Calculated properties

crystal  symmetry  case  method  remark  result
In3Ga3NPSb4  Pmm2  -  DFT-r2SCAN  -  mean Ga NN distance 2.335 angstrom
PtAg2Cu  Cmmm  on the lattice of PtPd2Cu  DFT-PBEsol  -  ρ(300 K) 2.8 μΩ cm
ZnCu2Au  I-4m2, #119  -  DFT-HSE06  -  atomic volume 13.9 Å3/atom
MgCa2Se3  P-3m1, #164  -  DFT-PBEsol  -  formation energy per atom -1.77 eV per atom
Na4ZnAs2  R-3m  -  PET-MAD-S 1.6 (machine-learned potential)  -  formation energy per atom -0.56 eV per atom
Nb2Ba2O7  C2/m, #12  under an applied pressure of 4 GPa  DFT-PBEsol  -  theoretical smallest direct gap 3.782 eV
COTe  R3m, #160  -  optPBE-vdW  without LO-TO splitting  highest phonon wavenumber at q = 0 (without LO–TO splitting) 1901 cm⁻¹
Ni4Pt3MnFe  Imm2, #44  -  DFT-PBEsol  -  magnetic moment per atom 0.96 μB per atom
MgBaCO3F2  P6_3/m, #176  -  DFT-r2SCAN  -  static dielectric constant 9.8
CuAl2-type NiZr2  -  +1.5% uniaxial strain parallel to [110]  LAK  -  electronic density of states near the Fermi level (within about 0.2 eV) 0.875 states/eV per atom
GaAgZr4  I422, #97  -1.6% uniaxial strain parallel to [100]  DFT-PBEsol  without LO-TO splitting  highest phonon wavenumber at q = 0 (without LO–TO splitting) 263 cm⁻¹
AlMg3N3  P4/mmm, #123  -  SevenNet-0 (machine-learned potential)  -  incompressibility 111 GPa